Simulation summary

- SiO2 in C2/c, No. 15, -1.5% uniaxial strain along [001]: DFT (PBE) mean electron effective mass 0.55 m_e; vs observed: SiO2 (amorphous): electron mass 0.5 m_e (film, tunnelling effective mass, thermally grown thin oxide, Fowler-Nordheim tunnelling)